Calculated properties

| Formula | Case | Functional | Remark | Base-10 logarithm of the unimolecular rate constant from the adsorbed state in s⁻¹ at 250 °C |
|---|---|---|---|---|
| amorphous Si3N4 surface with 4.3 NH2 nm⁻² and 4.3 NH nm⁻² | reaction [C5H7O2]* + Ru(EtCp)2 → EtCp* + [C5H7O2]Ru(EtCp) (Ru(EtCp)2 = bis(ethylcyclopentadienyl)ruthenium) at a full inhibitor layer of acetylacetone (enol) (bound by Hacac + NH2* → C5H7O2* + NH3; 3.4 per nm²), lateral cell area 1.16 nm², under 10 Pa of gas | transition-state theory on rev-vdW-DF2//r2SCAN+rVV10 | not checked against measurements; from a constrained structure, not a true saddle; its edge-sharing tetrahedra may be unusually reactive; one patch of a glass that a learned potential made; the slab has a lower form; with estimated vibrations | -59.8 |
| clean W(110) surface | reaction [C3H7O]* + HfCp(NMe2)3 → NMe2* + [C3H7O]Hf(C5H5)(NMe2)2 (HfCp(NMe2)3 = (cyclopentadienyl)tris(dimethylamido)hafnium) at a full inhibitor layer of isopropanol (bound by iPrOH → C3H7O* + ½ H2; 4.0 per nm²), less one molecule per cell,, lateral cell area 1.48 nm², under 10 Pa of gas | transition-state theory on optB88-vdW//r2SCAN+rVV10 | not checked against measurements; from a constrained structure, not a true saddle; the top may be a constrained point on the way into the layer; with estimated vibrations | -1.4 |
| amorphous SiO2 with 4.1 OH per nm² | reaction O-[C3H9Si]* + SiH2(NEt2)2 → O-SiH2(NEt2)* + [C3H9Si]NEt2 (SiH2(NEt2)2 = bis(diethylamino)silane) at a full inhibitor layer of (dimethylamino)trimethylsilane (bound by SiMe3(NMe2) + H* → SiC3H9* + C2H7N; 2.8 per nm²), less one molecule per cell,, 1.45 nm² cell, gas at 10 Pa | transition-state theory on optB88-vdW//r2SCAN+rVV10 | not checked against measurements; from a constrained structure, not a true saddle; one patch of a glass that a learned potential made; the slab has a lower form; with estimated vibrations | -10.5 |
| 2×1-reconstructed Si(100) with both atoms of each dimer terminated by one H apiece | reaction Hacac → C5H8O2* (in which the surface's Si-Si bond parts; Hacac = acetylacetone (enol)), lateral cell area 1.18 nm², under 10 Pa of gas | transition-state theory on optB88-vdW//r2SCAN+rVV10 | r2SCAN+rVV10 missed its lab check on sticking probabilities; with estimated vibrations | -1.9 |
| clean Cu(111) surface | reaction HfI4 → HfI3* + I* at a full inhibitor layer of acetic acid (bound by AcOH → C2H3O2* + ½ H2; 6.7 per nm²), lateral cell area 1.48 nm², under 10 Pa of gas | transition-state theory on rev-vdW-DF2//r2SCAN+rVV10 | not checked against measurements; a higher saddle may lie on the way; from a constrained structure, not a true saddle; the inhibitors move aside, over an unknown barrier; the top may be a constrained point on the way into the layer; with estimated vibrations | 4.4 |
| amorphous HfO2 with 6.7 OH/nm² | reaction O-[C3H7Cl2Si]* + Hf(NMe2)4 → O-Hf(NMe2)3* + [C3H7Cl2Si]NMe2* (Hf(NMe2)4 = tetrakis(dimethylamido)hafnium) at a full inhibitor layer of trichloro(propyl)silane (bound by Si(nPr)Cl3 + H* → SiC3H7Cl2* + HCl; 2.5 per nm²), less one molecule per cell,, lateral cell area 1.19 nm², under 10 Pa of gas | transition-state theory on rev-vdW-DF2//r2SCAN+rVV10 | not checked against measurements; a higher saddle may lie on the way; an unconfirmed saddle; one patch of a glass that a learned potential made; with estimated vibrations | 3.7 |
| TiN(100) (clean surface) | reaction HBpin → C6H12BO2* + H* (by C-H scission, with the H going to the surface's N; HBpin = pinacolborane), lateral cell area 1.16 nm², under 10 Pa of gas | transition-state theory on optB88-vdW//r2SCAN+rVV10 | r2SCAN+rVV10 missed its lab check on sticking probabilities; with estimated vibrations | 0.2 |
| amorphous Al2O3 with 7.2 OH per nm² | reaction O-[C3H9Si]* + AlMe2(OiPr) → O-AlMe(OiPr)* + [C3H9Si]Me (AlMe2(OiPr) = isopropoxodimethylaluminium) at a full inhibitor layer of (dimethylamino)trimethylsilane (bound by SiMe3(NMe2) + H* → SiC3H9* + C2H7N; 2.7 per nm²), less one molecule per cell,, 1.11 nm² cell, gas at 10 Pa | transition-state theory on optB88-vdW//r2SCAN+rVV10 | not checked against measurements; a higher saddle may lie on the way; one patch of a glass that a learned potential made; the slab has a lower form; with estimated vibrations | -6.8 |
| amorphous TiO2 with 4.1 OH/nm² | reaction HfCl4 → HfCl4* (between the inhibitors) at a full inhibitor layer of 3-hexyne (bound by hexyne + H* → C6H11*; 2.7 per nm²), lateral cell area 1.46 nm², under 10 Pa of gas | transition-state theory on HSE06-D3(BJ)//r2SCAN+rVV10 | not checked against measurements; a lower path may exist; from a constrained structure, not a true saddle; one patch of a glass that a learned potential made; the top may be a constrained point on the way into the layer; with estimated vibrations | -4.7 |
| clean Ru(0001) surface | reaction Ru(dmbd)(CO)3 → Ru(dmbd)(CO)3* (between the inhibitors; Ru(dmbd)(CO)3 = tricarbonyl(2,3-dimethylbutadiene)ruthenium) at a full inhibitor layer of ethanol (bound by EtOH → C2H5O* + ½ H2; 5.7 per nm²), less one molecule per cell,, lateral cell area 1.57 nm², under 10 Pa of gas | transition-state theory on rev-vdW-DF2//r2SCAN+rVV10 | not checked against measurements; from a constrained structure, not a true saddle; the inhibitors move aside, over an unknown barrier; the top may be a constrained point on the way into the layer; with estimated vibrations | -4.7 |
| (2×1)-reconstructed Si0.5Ge0.5(100) with each dimer atom capped by one H | reaction Si-H* + Si2H6 → Si-SiH2(SiH3)* + H2, lateral cell area 1.22 nm², under 10 Pa of gas | transition-state theory on rev-vdW-DF2//r2SCAN+rVV10 | this method missed its lab check on sticking probabilities; one random arrangement of the alloy; other bonds change too; with estimated vibrations | -6.4 |
| clean Mo(110) surface | reaction Mo(NtBu)2(NMe2)2 → Mo(NtBu)2(NMe2)* + NMe2* (Mo(NtBu)2(NMe2)2 = bis(tert-butylimido)bis(dimethylamido)molybdenum) at a full inhibitor layer of acetylacetone (enol) (bound by Hacac → C5H7O2* + ½ H2; 3.3 per nm²), lateral cell area 1.54 nm², under 10 Pa of gas | transition-state theory on rev-vdW-DF2//r2SCAN+rVV10 | not checked against measurements; from a constrained structure, not a true saddle; with estimated vibrations | -44.1 |
| 4H-SiC(0001):H (one Si–H bond per topmost Si) | reaction Si-H* + SiMe3(NMe2) → Si-NMe2* + SiHMe3 (SiMe3(NMe2) = (dimethylamino)trimethylsilane), lateral cell area 0.98 nm², under 10 Pa of gas | transition-state theory on ωB97M-V//r2SCAN+rVV10 | r2SCAN+rVV10 missed its lab check on sticking probabilities; on the hexagonally stacked one of this polytype's two terraces; with estimated vibrations | -23.2 |
| amorphous InGaZnO4 with 6.9 OH per nm² | reaction O-[C3H9Si]* + HfCl4 → O-HfCl3* + [C3H9Si]Cl at a full inhibitor layer of (dimethylamino)trimethylsilane (bound by SiMe3(NMe2) + H* → SiC3H9* + C2H7N; 3.4 per nm²), 1.16 nm² cell, gas at 10 Pa | transition-state theory on rev-vdW-DF2//r2SCAN+rVV10 | not checked against measurements; one patch of a glass that a learned potential made; the slab has a lower form; with estimated vibrations | -8.1 |